Simulation summary

hexagonal MoPt3Pd3 intermetallic (space group #176) by PET-OMAD-S (machine-learned potential) -> heat of formation -0.21 eV atom⁻¹
tetragonal LaPdBi2 intermetallic (space group #129) by SCAN+rVV10 (remark: doubtful: it includes the strain energy of another functional's geometry) -> heat of formation -0.82 eV atom⁻¹